Calculated properties

Experimentally, TiSrBaO4 (phase not stated) has a formation enthalpy of -2276.1 kJ/mol.
Task: estimate the DFT-PBEsol result for TiSrBaO<sub>4</sub> [I4mm, tetragonal].
Answer: formation energy -3.12 eV atom⁻¹

Task: estimate the PBE+U result for MnRbO<sub>2</sub> [P1, triclinic].
Answer: formation energy -1.93 eV atom⁻¹

Task: estimate the DFT (r2SCAN) result for GeSc2Te4 [I-4m2].
Answer: formation energy -0.94 eV atom⁻¹

Task: estimate the DFT (LDA) result for delafossite InAgO<sub>2</sub> [R-3m, rhombohedral].
Answer: formation energy -1.29 eV atom⁻¹

Task: estimate the revPBE result for KAlSTe [Pmm2].
Answer: formation energy -0.93 eV atom⁻¹

Task: estimate the DFT-PBE result for HoNiGe3 [Cmmm].
Answer: formation energy -0.56 eV atom⁻¹

Task: estimate the DFT-PBE result for ordered Mg<sub>0.5</sub>Zn<sub>0.5</sub>O [P3m1, trigonal].
Answer: formation energy -2.04 eV atom⁻¹

Q: What does SevenNet-l3i5 (machine-learned potential) give for Mg4CI4 [I4/mmm] (remark: doubtful: it relaxed to a cell whose proportions differ from the given one's by over 8%)?
A: The formation energy is -0.32 eV atom⁻¹.

Q: What does DFT-PBE give for Ni<sub>2</sub>YB<sub>2</sub>C [I4/mmm, tetragonal]?
A: The formation energy is -0.55 eV atom⁻¹.

Task: estimate the SevenNet-0 (machine-learned potential) result for CoMgTe<sub>4</sub> [P2<sub>1</sub>/c, monoclinic].
Answer: formation energy -0.35 eV atom⁻¹

Task: estimate the DFT-PBE result for SiSn [P-3m1].
Answer: formation energy 0.20 eV atom⁻¹

Q: What does DFT (LDA) give for In<sub>3</sub>As<sub>2</sub>P [P3m1, trigonal]?
A: The formation energy is -0.20 eV atom⁻¹.

Q: What does DFT (r2SCAN) give for ZnN<sub>2</sub>H<sub>4</sub>Se [P2<sub>1</sub>, monoclinic]?
A: The formation energy is -0.30 eV atom⁻¹.

Q: What does PET-OMAD-S+D3(BJ) (machine-learned potential) give for BiSbCl [Cm, monoclinic]?
A: The formation energy is -0.36 eV atom⁻¹.

Q: What does vdW-DF-cx give for LaSc<sub>3</sub> [Fm-3m, cubic]?
A: The formation energy is 0.09 eV atom⁻¹.

Q: What does DFT-PBE give for In<sub>2</sub>CuAgNi<sub>4</sub> [Pm, monoclinic]?
A: The formation energy is 0.03 eV atom⁻¹.